DFT results

Task: estimate the r2SCAN+U result for B3 Mo2 O12 Ta1 (I41/amd).
Answer: mean linear CTE at 300 K (r2SCAN+U, full QHA) 3.0 ppm/K, absolute ratio of negative- to positive-Grüneisen mode contributions to thermal expansion at 300 K, calculated with r²SCAN+U 7 % and thermoelastic relaxation strength ΔTE (r2SCAN+U, T = 300 K) 2.22 parts per thousand